band alignment in G0W0 (on r²SCAN's bands) predicts that the Al2Si2O7(11-1) surface [No. 15] has a G₀W₀ ionisation potential (IP) of 10.51 eV and a G0W0 electron affinity of the most stable surface of 1.58 eV.